[optB86b-vdW] Mg2Pb2PAs3 (C2): formation enthalpy = -0.12 eV atom⁻¹
[r2SCAN+rVV10] ScZrRuRh (P4mm): formation enthalpy = -0.87 eV atom⁻¹
[DFT-PBEsol] HfZrTi2N4 (Pmm2): formation enthalpy = -1.80 eV atom⁻¹
[AM05] PtNiSi2 (P4mm): formation enthalpy = -0.60 eV atom⁻¹
[RPA@r2SCAN] aluminum orthoarsenate (F-43m): formation enthalpy = -2.22 eV atom⁻¹; vs experiment: AlAsO4 (P3121): formation enthalpy = -1431.1 kJ/mol (298.15 K)
[PET-OMat-S (machine-learned potential)] LaIr5Al2 (I4/mmm): formation enthalpy = -0.53 eV atom⁻¹
[DFT-r2SCAN] CoPt7Ge2 (Cm): formation enthalpy = -0.21 eV atom⁻¹
[DFT-PBEsol] In2GaAlSb3As (P1): formation enthalpy = -0.13 eV atom⁻¹
[DFT-HSE06] CrIr3 (P2/m) (remark: not the ground state): formation enthalpy = -0.12 eV atom⁻¹
[MS-B86bl] PbSiAs2 (I-42d): formation enthalpy = 0.06 eV atom⁻¹
[DFT-r2SCAN] Hf3N4 (C2/m): formation enthalpy = -1.99 eV atom⁻¹
[r2SCAN+rVV10] Rb2MgCl2Br2 (I4/mmm): formation enthalpy = -2.21 eV atom⁻¹
[TM] HfMo2VC4 (I4/mmm) (remark: doubtful: it includes the strain energy of another functional's geometry): formation enthalpy = -0.34 eV atom⁻¹
[DFT-r2SCAN] CsKSb2SSe3 (P1): formation enthalpy = -0.82 eV atom⁻¹
[DFT-PBEsol] Bi2InTe4Cl (C2/m): formation enthalpy = -0.33 eV atom⁻¹
[DFT-r2SCAN] HfPtPd2 (I4/mmm): formation enthalpy = -0.91 eV atom⁻¹